DFT results

crystal  symmetry  system  theory  remark  result
Al$_4$Ag$_6$Y  P-6m2  substitutional cadmium impurity at the silver site (CdAg) (11-fold site), 1 out of 18  PBEsol  -  DOS within ~0.4 eV of E$_F$ 0.303 states/eV per atom
HgCuAgGeTe$_4$  I-4  neutral tellurium antisite on the germanium site (TeGe), periodic cell with 32 atoms  PBEsol0+SOC  doubtful  theoretical largest spacing between adjacent energy levels near the Fermi level 0.836 eV; theoretical electronic gap between occupied and empty levels 0.836 eV
SnSi$_3$  C2/m  -  PBEsol  -  DOS within ~0.4 eV of E$_F$ 0.200 states/eV per atom
Pt3Ag7  Pmm2  -  EAM (force field)  -  bulk modulus B$_0$ 124 GPa
SnCd$_2$K$_2$Rb$_2$Si  Amm2  -  r²SCAN  -  bulk modulus B$_0$ 16 GPa
BiRuPb$_2$O$_6$  -  (001)-cut slab, ≈8-Å-thick layer with the outermost Pb substituted by Sn, indices in the ordered crystal's lattice basis  PBEsol  -  DOS within ~0.2 eV of E$_F$ 0.345 states/eV per atom; spin polarisation of the electronic states near the Fermi level 22.42 %; largest single-site spin moment (m$_{max}$) 1.103 Bohr magnetons
Y$_3$NdS$_6$(100) slab  P2$_1$/m  t$_{film}$ = 10.3 Å  PBEsol+SOC  -  γ$_{surf}$ 1.0 J m-2
Co$_3$IrZr$_2$  R-3m  neutral iridium vacancy (VIr), periodic cell with 24 atoms  PBEsol  -  avg. 1NN radial relaxation around the defect (+ outward, − inward) -0.032 angstrom; largest atomic shift in the host crystal 0.049 angstrom
Mn$_2$GdSi$_2$(100) slab  I4/mmm  t$_{film}$ = 3.9 Å  HSE06  -  DOS within ~0.2 eV of E$_F$ 0.452 states/eV per atom; spin polarisation of the electronic states near the Fermi level 33.15 %; largest single-site spin moment (m$_{max}$) 7.164 Bohr magnetons
monoclinic lanthanum vanadate  -  substitutional hafnium impurity at the vanadium site (Hf$_{\mathrm{V}}$), 1 out of 4  PBEsol+SOC  -  total spin magnetic moment of the cell 0.997 Bohr magnetons; largest single-site spin moment (m$_{max}$) 0.497 Bohr magnetons; largest magnitude of the atomic orbital moment μ$_L$ 0.002 Bohr magnetons
MoZrTe$_4$  Cm  2D sheet, 1 layer thick  r²SCAN+rVV10  -  energy of cleavage 0.4 J m-2
MoNb$_3$N$_4$  P-6m2  -  r²SCAN  -  lattice parameter a 2.954 angstrom; c-axis length 11.12 angstrom
CsGeBiBr$_6$(11-20) slab  P312  t$_{film}$ = 14.5 Å  WC  -  ionisation energy 6.4 eV
Ga$_2$Mg$_3$Si$_3$N$_8$  P-4  -  DSH  -  theoretical largest spacing between adjacent energy levels near the Fermi level 5.068 eV; theoretical electronic gap between occupied and empty levels 5.068 eV
Pt$_3$RuY$_4$(110) slab  P4/mmm  t$_{film}$ = 9.7 Å  optPBE-vdW  doubtful: it includes the strain energy of another functional's geometry  γ$_{surf}$ 1.3 J m-2
Cu$_3$Pt(111) slab  Pm-3m  t$_{film}$ = 6.4 Å  LDA  doubtful  work function Φ 5.4 eV